According to RPBE//rev-vdW-DF2, atomic I adsorbed on Al-terminated RuAl(100) precovered with 5.6 I per nm² (1.07 nm² cell) (remark: the same calculation in rev-vdW-DF2 missed its lab check on clean surfaces) has an adsorption energy (negative if bound) of -1.66 eV and a change in adsorption energy from the clean surface (positive if weaker) of 1.10 eV.